Calculated properties

We ran r2SCAN+rVV10 on the reaction O-H* + HfCl4 → O-HfCl3* + HCl at a full inhibitor layer of (dimethylamino)trimethylsilane (bound by SiMe3(NMe2) + H* → SiC3H9* + C2H7N; 3.1 per nm²) on monoclinic HfO2(-111) hydroxylated to 2.3 OH/nm² at terminal sites and 2.3 OH/nm² at bridging sites (A = 1.31 nm² per cell) (remark: an unconfirmed saddle) and found that its transition-state Bader charge of the reacting O atom is -1.28 e, its transition-state Bader charge of the reacting H atom is 0.33 e, its transition-state Bader charge of the reacting Hf atom is 2.46 e and its transition-state Bader charge of the reacting Cl atom is -0.33 e.
When tricarbonyl(trimethylenemethane)ruthenium adsorbed on a full inhibitor layer of diethyl sulfide (bound by Et2S → C2H5S* + C2H5*; 2.5 per nm²) on clean ruthenium (0001) surface (1.57 nm² surface unit cell, gas-phase pressure of 10 Pa) is calculated with transition-state theory on rev-vdW-DF2//r2SCAN+rVV10 (remark: not checked against measurements; with estimated vibrations), the log10 of the equilibrium fractional coverage by the intact molecule at 250 °C, ignoring reactions is -8.8.
When the reaction Hf(NMe2)4 → Hf(NMe2)3* + NMe2* (Hf(NMe2)4 = tetrakis(dimethylamido)hafnium) at a full inhibitor layer of aniline (bound by aniline → C6H6N* + ½ H2; 3.9 per nm²), less one molecule per cell, on bare Cu(100) (1.01 nm² cell, gas at 10 Pa) is calculated with transition-state theory on r2SCAN+rVV10 (remark: not checked against measurements; the product can fall back, so it assumes a further step that takes 1 s; with estimated vibrations), the log₁₀ of the net reaction rate per surface site (s⁻¹) at 150 °C, side reactions ignored is -20.7, the log₁₀ of the net reaction rate per surface site (s⁻¹) at 250 °C, side reactions ignored is -20.3 and the log₁₀ of the net reaction rate per surface site (s⁻¹) at 350 °C, side reactions ignored is -20.0.
We ran r2SCAN+rVV10 on the reaction Ti(NMe2)4 → Ti(NMe2)3* + NMe2* (Ti(NMe2)4 = tetrakis(dimethylamido)titanium) on disordered RuO2 layer on Ru(0001), with 3.8 OH per nm² (a model of ruthenium's native oxide) (1.57 nm² cell) (remark: this method missed its lab check on barriers; includes a change of the surface's moments; includes a rearrangement of the surface; one patch of a glass that a learned potential made; other bonds change too) and found that its surface reaction barrier starting from the adsorbed state is 1.34 eV.
When the reaction Mo(PhEt)2 → Mo(PhEt)* + PhEt (Mo(PhEt)2 = bis(ethylbenzene)molybdenum) on a-Al2O3 with 7.2 F/nm² (A = 2.22 nm² per cell) is calculated with r2SCAN+rVV10 (remark: one patch of a glass that a learned potential made; the saddle covers only part of the step; the slab has a lower form), the dTS(Mo–F) of the bond formed in the reaction is 2.23 angstrom, the Mo-C interatomic distance at the TS geometry (min. of 6 bonds broken in the reaction) is 2.57 angstrom, the longest molybdenum–carbon distance in the transition state among the 6 such bonds broken in the reaction is 4.21 angstrom, the lower limit of the transition-state imaginary frequency is 33 cm⁻¹ and the ΔZPE‡ relative to the separated reactants is 0.02 eV.
We ran transition-state theory on r2SCAN+rVV10 on the reaction [C6H5O]* + Ru(EtCp)2 → EtCp* + [C6H5O]Ru(EtCp) (Ru(EtCp)2 = bis(ethylcyclopentadienyl)ruthenium) at a full inhibitor layer of phenol (bound by phenol → C6H5O* + H*; 1.7 per nm²), less one molecule per cell, on a-Si3N4 with 4.3 NH2/nm² and 4.3 NH/nm² (1.16 nm² surface unit cell, gas-phase pressure of 10 Pa) (remark: not checked against measurements; from a constrained structure, not a true saddle; its edge-sharing tetrahedra may be unusually reactive; one patch of a glass that a learned potential made; the slab has a lower form; with estimated vibrations) and found that its log10 of the prefactor of the reaction from the adsorbed state in s⁻¹ at 250 °C is 12.9 and its log10 of the forward rate constant from the adsorbed state (s⁻¹) at 250 °C is -39.6.
When bis(ethylcyclopentadienyl)ruthenium adsorbed on a full inhibitor layer of methanesulfonic acid (bound by MeSO3H → CH3SO3* + ½ H2; 5.6 per nm²), less one molecule per cell, on clean TiN (100) facet (A = 1.78 nm² per cell) is calculated with transition-state theory on r2SCAN+rVV10 (remark: not checked against measurements; with estimated vibrations), the activation energy for molecular desorption from the Arrhenius equation at 250 °C is 0.77 eV, the log10(A_des / s⁻¹) for molecular desorption at 250 °C is 18.2, the common logarithm of k_des in s⁻¹ for the molecularly adsorbed species leaving intact at 150 °C is 9.1, the common logarithm of k_des in s⁻¹ for the molecularly adsorbed species leaving intact at 250 °C is 10.9 and the common logarithm of k_des in s⁻¹ for the molecularly adsorbed species leaving intact at 350 °C is 12.0.
We ran r2SCAN+rVV10 on H2O adsorbed on a full inhibitor layer of butyltrihydroxysilane (bound by Si(nBu)(OH)3 → SiC4H11O3* + ½ H2; 5.4 per nm²) on clean tungsten (110) surface (A = 1.48 nm² per cell) (remark: this method missed its lab check on layers' densities and losses; includes a rearrangement of the surface) and found that its adsorption energy of the intact molecule, negative when bound is -0.53 eV.
We ran optB88-vdW//r2SCAN+rVV10 on the reaction Ta(NtBu)(NMe2)3 → C10H26N4Ta* + H* (by C-H scission; Ta(NtBu)(NMe2)3 = (tert-butylimido)tris(dimethylamido)tantalum) at a full inhibitor layer of aniline (bound by aniline → C6H6N* + ½ H2; 2.6 per nm²) on bare Mo(110) (1.54 nm² cell) (remark: not checked against measurements; an unconfirmed saddle) and found that its saddle-point energy relative to the isolated reactants is 0.75 eV, its surface reaction barrier starting from the adsorbed state is 1.87 eV and its shift of the transition-state energy by the inhibitor, inhibited less uninhibited surface, each at its best site is 3.60 eV.
When the reaction Hf(OtBu)4 → Hf(OtBu)3* + OtBu* (Hf(OtBu)4 = tetrakis(tert-butoxo)hafnium) on clean NiAl (110) facet (A = 0.92 nm² per cell) is calculated with rev-vdW-DF2//r2SCAN+rVV10 (remark: r2SCAN+rVV10 missed its lab check on barriers; crowded by its periodic images; the saddle may be that of another motion), the surface reaction barrier starting from the adsorbed state is 1.18 eV and the saddle-point energy relative to the isolated reactants is -0.40 eV.
We ran r2SCAN+rVV10 on the reaction O-H* + Hf(NEtMe)4 → O-Hf(NEtMe)3* + HNEtMe (Hf(NEtMe)4 = tetrakis(ethylmethylamido)hafnium) on amorphous InGaZnO4 surface bearing 6.9 OH groups per nm² (A = 2.33 nm² per cell) (remark: one patch of a glass that a learned potential made; other bonds change too; the slab has a lower form) and found that its product-state length of the newly formed Hf–O bond is 2.00 angstrom.
When the reaction Ru(acac)(CO)2* + H2 → RuH(CO)2* + Hacac on hydroxylated monoclinic ZrO2(-111), with 4.5 bridging OH per nm², carrying the product of Ru(acac)2(CO)2 → Ru(acac)(CO)2* + acac* (1.33 nm² cell, gas at 10 Pa) is calculated with transition-state theory on optB88-vdW//r2SCAN+rVV10 (remark: not checked against measurements; a higher saddle may lie on the way; the precursor's own reaction is doubtful), the log₁₀ of the net reaction rate per surface site (s⁻¹) at 150 °C, side reactions ignored is -13.9, the log₁₀ of the net reaction rate per surface site (s⁻¹) at 250 °C, side reactions ignored is -10.3, the log₁₀ of the net reaction rate per surface site (s⁻¹) at 350 °C, side reactions ignored is -8.2 and the log₁₀ of the net reaction rate per surface site (s⁻¹) at 450 °C, side reactions ignored is -6.7.
When the reaction C2H3O2* + HCl → AcOH + Cl* at a full inhibitor layer of acetic acid (bound by AcOH + OH* → C2H3O2* + H2O; 0.7 per nm²) on methylated amorphous SiO2 with 2.8 × 10¹⁴ Si-CH3/cm² and 1.4 × 10¹⁴ OH/cm² (SiOCH model) (A = 1.45 nm² per cell) is calculated with ωB97M-V//r2SCAN+rVV10 (remark: r2SCAN+rVV10 missed its lab check on layers' densities and losses; one patch of a glass that a learned potential made; the slab may have a lower form), the reaction energy from the separated reactants to the adsorbed products is -0.29 eV, the reaction energy between isolated reactants and isolated products is 0.13 eV and the by-product desorption energy is 0.42 eV.
We ran rev-vdW-DF2//r2SCAN+rVV10 on the reaction Hf(NMe2)4 → Hf(NMe2)3* + NMe2* (Hf(NMe2)4 = tetrakis(dimethylamido)hafnium) on bare tetragonal W2N(001) in the β-Mo2N structure (A = 1.46 nm² per cell) (remark: r2SCAN+rVV10 missed its lab check on barriers; its electronic state is in doubt; the saddle may be that of another motion; the slab has a lower form) and found that its surface reaction barrier starting from the adsorbed state is 0.54 eV and its saddle-point energy relative to the isolated reactants is -3.55 eV.
We ran transition-state theory on r2SCAN+rVV10 on the reaction Ru(tmm)(CO)3 → Ru(tmm)(CO)2* + CO (Ru(tmm)(CO)3 = tricarbonyl(trimethylenemethane)ruthenium) on Si(100)-(2×1) with one Si–NH2 and one Si–H per dimer and all Si–NH2 sites along the same edge of the row (1.18 nm² surface unit cell, gas-phase pressure of 10 Pa) (remark: this method missed its lab check on sticking probabilities) and found that its log₁₀ of the net reaction rate per surface site (s⁻¹) at 150 °C, side reactions ignored is -15.2, its log₁₀ of the net reaction rate per surface site (s⁻¹) at 250 °C, side reactions ignored is -12.3, its log₁₀ of the net reaction rate per surface site (s⁻¹) at 350 °C, side reactions ignored is -10.3 and its log₁₀ of the net reaction rate per surface site (s⁻¹) at 450 °C, side reactions ignored is -8.8.
When the reaction SiMe2(NMe2)2 → SiMe2(NMe2)* + NMe2* (SiMe2(NMe2)2 = bis(dimethylamino)dimethylsilane) on bare cubic TaN(100), distorted (1.54 nm² surface unit cell, gas-phase pressure of 10 Pa) is calculated with transition-state theory on rev-vdW-DF2//r2SCAN+rVV10 (remark: this method missed its lab check on sticking probabilities; a structure isn't fully relaxed; its electronic state is in doubt; the ideal slab's distortion is peculiar to this cell; the product can fall back, so it assumes a further step that takes 1 s), the log₁₀ of the net reaction rate per surface site (s⁻¹) at 150 °C, side reactions ignored is 0.8, the log₁₀ of the net reaction rate per surface site (s⁻¹) at 250 °C, side reactions ignored is 0.9, the log₁₀ of the net reaction rate per surface site (s⁻¹) at 350 °C, side reactions ignored is -1.1 and the log₁₀ of the net reaction rate per surface site (s⁻¹) at 450 °C, side reactions ignored is -3.2.